DFT results

[DFT-PBEsol] CdGa2SiAs4 (I-42m): hole mass (harmonic mean over directions) = 0.066 m_e, shear modulus (Hill average) = 37.25 GPa, Young's modulus (Hill average) = 94.71 GPa, elastic constant C11 = 104.9 GPa, elastic constant C12 = 50.96 GPa
[DFT (r2SCAN)] CdSn3S4 (R-3m): calculated band gap = 0.16 eV
[AM05+SOC] CsMnF6 (R-3m), on the lattice of CsReF6: largest spin moment on one atom = 1.836 μB, largest orbital moment on one atom, in size = 0.100 μB
[DD-PBE0] ordered Ga0.2Al0.8N (Imm2): calculated smallest direct gap = 4.811 eV
[DFT (LDA)] Fe2Co5Ni2Si (P4/mmm): energy of formation = -0.08 eV per atom
[hybrid DFT (HSE06)] TaMnPd6 (P4/mmm): net moment = 0.59 μB per atom
[DFT (r2SCAN)] RePd5Ge (P4/mmm) (remark: doubtful: the run may have ended in a false, metastable or unconverged electronic or spin state): volume = 15.4 Å³ per atom
[r2SCAN+rVV10] BiSbSe2Te (P3m1): hole mass (harmonic mean over directions) = 0.653 m_e